| crystal | symmetry | case | functional | remark | result |
|---|---|---|---|---|---|
| Ge | Fd$\bar{3}$m, #227 | under negative hydrostatic pressure | r2SCAN | - | distance between the Ge-Ge neighbours that the load stretches most (at 10% mean linear strain) 2.706 Å; distance between the Ge-Ge neighbours that the load stretches most (at 12% mean linear strain) 2.755 Å; distance between the Ge-Ge neighbours that the load stretches most (at 14% mean linear strain) 2.804 Å; distance between the Ge-Ge neighbours that the load stretches most (at 16% mean linear strain) 2.854 Å; distance between the Ge-Ge neighbours that the load stretches most (at 18% mean linear strain) 2.903 Å; distance between the Ge-Ge neighbours that the load stretches most (at 20% mean linear strain) 2.952 Å |
| fluorinated monoclinic HfO2(001), with 7.6 bridging F per nm² | - | recoil ejection of Hf from the surface, kick along the outward normal to the Hf atom, which has 4 Hf-O and 2 Hf-F bonds to the surface and lies 1.13 Å below the highest atom, 1.06 nm² cell at 0 K | r2SCAN | - | mean length of its Hf-O bonds to the surface (before the kick) 2.05 Å; mean length of its Hf-F bonds to the surface (before the kick) 2.10 Å; Bader charge of the kicked Hf (before the kick) 2.63 e; mean Bader charge of the F bonded to it (before the kick) -0.74 e; mean Bader charge of the O bonded to it (before the kick) -1.28 e |
| TaN(100) (cubic, clean, distorted) | - | surface N atom (bonded to 4 Ta, and to Si of the adsorbate; 0.3 Å above the adsorbate-free surface's top heavy atom) beside reacted SiCl4 (split into Si (on N) and 4 × Cl (on Ta)), at a coverage of 0.65/nm² | RPBE ΔSCF on r2SCAN+rVV10 geometries | its lab check passed, but had no case like this; the thin slab distorts; the surface is metastable, as it has a lower form; the slab is probably too thin, so it may be 0.4 eV off; other products may be lower | core-level N 1s binding energy (from the Fermi level, calibrated to one measured line) 397.75 eV; core-level N 1s binding-energy shift (relative to the substrate's own line) -0.70 eV |
| Hf-alloyed anatase TiO$_{2}$ with 1 Hf on the Ti sublattice per 8 formula units | - | (101) film at -2% biaxial strain, space group Cm, the ideal anatase cell's axes, single domain at 0 K and fixed strain | LDA | the same calculation in r2SCAN+rVV10 missed its lab check | mean static permittivity 41.0; static permittivity normal to the film 61.5; static permittivity along a 60.3; static permittivity along b 38.9; static permittivity along c 23.7 |
| hydroxylated α-Al$_{2}$O$_{3}$(0001) (15.3 bridging OH/nm²) | - | band of the O-H stretch of weakly hydrogen-bonded OH bonded to two Al (3 modes per cell) at the reacting site after the step O-H* + MoCl5 → O-MoCl4* + HCl, cell covering 1.4 square nanometres | rev-vdW-DF2 | such values missed their lab check in r2SCAN+rVV10; the product may have lower forms | harmonic wavenumber (intensity-weighted mean) 3586 cm-1 |
| CoAl | Pm$\bar{3}$m, #221 | suspended 0.64 nm diameter [111]-oriented nanowire, modeled as a periodic Al$_{7}$Co$_{7}$ cell of 14 atoms | PBEsol | - | mean change in bond length on relaxing from the ideal cut -1.7 %; largest distance between nuclei across the wire 4.6 Å |
| short-circuited MoSi$_{2}$(001)/Hf$_{0.5}$Zr$_{0.5}$O$_{2}$(001)/MoSi$_{2}$(001) capacitor with a ferroelectric Pca2_1 film and Si-terminated electrodes | - | 8 cation planes thick, ordered alloy, tetragonal MoSi2 strained to fit the film, abrupt single-domain model, polarization counted from cubic fluorite, polarized from bottom to top, with one O vacancy in the outermost layer at the top interface, one per 53 Å², neutral cell, planes counted from the interface that the polarization points away from | r2SCAN+rVV10 | not checked against measurements | mean cation Bader charge in cation plane 7 2.66 e; mean cation Bader charge in cation plane 8 2.25 e |
| reaction Hhfac* → hfac* + H* on Ru(0001) | - | Hhfac: hexafluoroacetylacetone (enol), hfac: hexafluoroacetylacetonate | RPBE//rev-vdW-DF2 | not checked against measurements | reaction energy (each species adsorbed separately) -0.37 eV |
| XeF$_{2}$ on pristine freestanding graphene | - | molecularly adsorbed at 0.77 per nm² | r2SCAN+rVV10 | - | deformation energy of the surface 0.00 eV; deformation energy of the adsorbate 0.00 eV; interaction energy of the deformed adsorbate and surface -0.27 eV; nonlocal dispersion term of the adsorption energy -0.17 eV; zero-point energy change on adsorption 0.01 eV; highest harmonic wavenumber of the adsorbate 537 cm-1 |
| one Ca atom on free-standing graphene with a divacancy whose 4 rim atoms each carry one H | - | at the transition state for passing through | r2SCAN+rVV10 | the spin state depends on the k-mesh | Hirshfeld moment of Ca 0.00 μB; net spin moment 0 μB |
| the gas-phase dissociation SiH2(NMe2)2 → SiH(NMe2)2 + H | - | - | r2SCAN-D4//ωB97X-D3(BJ) | not checked against measurements | bond dissociation energy at 0 K 3.69 eV |
| Cl-adsorbed NiSi(010) (14.2 atoms/nm² on the bare surface, Pnma setting with b shortest) | - | removal of one surface atom as NiCl2(g), simulation cell with a 1.13 nm² cross-section parallel to the surface | rev-vdW-DF2//r2SCAN+rVV10 | not checked against measurements; a rebuilt layer, which a real surface needn't reach; an upper bound; the starting surface has a lower form | removal energy (at the easiest site found, with any ligands taken from the surface) 3.28 eV |
| Sn_5 on low-temperature (α) cristobalite SiO$_{2}$(101), 4.9 F·nm⁻² | - | putative global minimum, unreacted with the surface | PBEsol | the same calculation in r2SCAN+rVV10 missed its lab check; the program warned about an electronic state | binding energy per atom against free atoms (positive if bound) 2.73 eV |
| Yb-substituted m-phase Hf$_{0.5}$Zr$_{0.5}$O$_{2}$ (P21/c) with an Yb cation fraction of 6.25% and a compensating O-vacancy fraction of 1.56% | - | 0 GPa, Hf$_{15}$Zr$_{15}$Yb$_{2}$O$_{63}$ quasirandom supercell, single configuration | PBEsol | not checked against measurements; 4f levels left out | calculated band gap (counting any defect levels) 3.41 eV |
| a-In$_{2}$O$_{3}$ | - | In atom (bonded to 4 O at 2.03 to 2.08 Å), pristine structure from quench run 2 | r2SCAN with semicore states | such values missed their lab check, which had only other elements; a learned potential made the glass | quadrupole coupling C_Q of ¹¹⁵In 333 MHz |
| otherwise H-covered Si(110) | - | reaction SiH4(g) → SiH3* + H* (dissociative adsorption) at two bonded surface atoms (bare Si and bare Si), 1.25 nm² cell | transition-state theory on rev-vdW-DF2//r2SCAN+rVV10 | r2SCAN+rVV10 missed its lab check on barriers | log10 of the rate constant of crossing the barrier in s⁻¹ (from the adsorbed state, 800 °C) 10.0 |
| gaseous FeF(CO)3 | - | name: tricarbonylfluoroiron | ωB97M-V//ωB97X-D3(BJ) | a ground state's spin is unsure | electronic energy of the doublet relative to the quartet 0.16 eV |
| Si substituting for Ni at the coincidence interface of NiAl(110) with bcc Ta(110) | - | areal solute density 1/0.70 nm⁻², commensurate 2:3 surface cells, θ = 0°, ε(Ta) = 0.1%, 0.1% | RPBE | the same calculation in r2SCAN missed its lab check; an idealized interface, with no sites tried inside the Ta; a lower, rearranged form isn't counted; the conductor would break within itself first | Rice-Wang change in the work of separation per solute atom (negative if embrittling) (solute on the NiAl fracture surface) 0.01 eV |
| amorphous In-Ga oxide (In:Ga = 1:1) | - | H atom (of a hydroxyl; nearest O at 0.971 and 2.31 Å; its O has Ga at 1.89 Å (which has 4 O), In at 2.28 Å (6 O)) at an O vacancy holding two H (charge +2; as one H on metal and a hydroxyl; the missing O was bonded to 1 In and 2 Ga; nearest metals Ga at 1.8 Å, Ga at 1.9 Å, In at 2.4 Å, Ga at 3.4 Å and In at 3.8 Å) | HSE06 on r2SCAN geometries | such values missed their lab check, which had only other elements; a learned potential made the glass | quadrupole coupling C_Q of ²H 0.284 MHz; field-gradient asymmetry η 0.05 |
| In-Ga-Zn oxide (amorphous, 1:3:6 metal atomic ratio) | - | O atom (of a hydroxyl; neighbours Zn at 2.00 Å (which has 4 O), Zn at 2.12 Å (5 O), Zn at 2.19 Å (5 O); H at 0.990 Å; 0.99 Å from the defect) at interstitial H (charge +1; as a hydroxyl; nearest metals Zn at 2.4 Å, Zn at 2.5 Å, Zn at 2.6 Å, Zn at 2.8 Å and Zn at 2.9 Å), 1 eV broadening, energies calibrated against the measured ZnO peak | r2SCAN with a full core hole | not checked against measurements; a learned potential made the glass; includes a lasting rearrangement of the glass | peak cross-section of the O K-edge absorption (1st of 2 peaks) 1.05 Mb; peak cross-section of the O K-edge absorption (2nd of 2 peaks) 1.61 Mb |
| pair of neutral Co and Tc atoms in vacuum | - | state: lowest found, energy reference: free atoms | scalar-relativistic ωB97M-V | not checked against measurements | interaction energy (0.25 Å apart) 11726.7 eV; interaction energy (0.3 Å apart) 7526.2 eV; interaction energy (0.35 Å apart) 5045.6 eV; interaction energy (0.4 Å apart) 3509.3 eV; interaction energy (0.45 Å apart) 2499.4 eV; interaction energy (0.5 Å apart) 1829.3 eV |
| SiOCN (amorphous, 11 at% H, model formula Si$_{40}$O$_{40}$N$_{18}$C$_{10}$H$_{14}$) | - | reaction Si-N + NH3 → Si-NH2 + H-N of one molecule with one Si-N bond, for one 1.73 Å bond taken as typical, with N (3-fold coordinated by Si, at 116° and 118° to the bond) displaced from the attacked Si (coordinated to 2 O, 1 N and 1 C) | r2SCAN+rVV10 | the glass is a bond-switching model; the attacked bond doesn't fully break | zero-point correction to the reaction energy (from the free gas and the empty glass) 0.13 eV |
| In-Ga-Zn oxide (amorphous, 4:2:3 metal atomic ratio) | - | O atom (bonded to 1 In and 3 Zn; 2.43 Å from the defect) at an O vacancy holding one H (charge +1; as H on metal; the missing O was bonded to 3 In; nearest metals In at 2.0 Å, In at 2.5 Å, Zn at 2.8 Å, In at 2.9 Å and In at 3.3 Å) | LAK on r2SCAN geometries | such values missed their lab check; a learned potential made the glass | quadrupole coupling C_Q of ¹⁷O 3.18 MHz |
| zincblende InAs | F$\bar{4}$3m, #216 | F replacing As, uncharged, F shifted off its lattice site, akin to an interstitial next to a vacancy, 1E20 defects per cm³ | PBEsol (partly with r2SCAN force constants) + T-matrix and Boltzmann transport | the same calculation in r2SCAN missed its lab check; the host's gap nearly or wholly closes in this functional; rough, as an atom is too loosely held to be harmonic | lattice thermal conductivity at 200 K 10.0 W/(m K); lattice thermal conductivity at 400 K 6.13 W/(m K); lattice thermal conductivity at 600 K 4.44 W/(m K) |